Computed values

Calculations on Zn<sub>2</sub>SnSiN<sub>4</sub> [Pmn2<sub>1</sub>, no. 31] with HSE06 with spin-orbit coupling where it matters, averaged at 300 K, over all directions yield a mean hole mass in HSE06 of 1.16 mₑ.

Calculations on beta-CdP2 [P43212] with the study of doping limits (r²SCAN, against HSE06's band edges) yield a n-type doping limit below the conduction-band bottom of -0.02 eV and a p-type doping limit above the valence-band top of -0.33 eV.